Calculated properties

[RPBE] ZrNiSi (space group Pnma), (101) surface, slab: large: DFT-RPBE adsorption energy E_ads of H = -0.79 eV